Computed values

| compound | case | functional | on-site force constant of Be (in any direction) [eV/Å²] |
|---|---|---|---|
| silicon-I | substitutional Be atom, charge state -2 | DFT-HSE06 | 10.1 |